Q: What does DFT (PBE) give for sulvanite Cu3VS4?
A: The E_f is -0.61 eV atom⁻¹.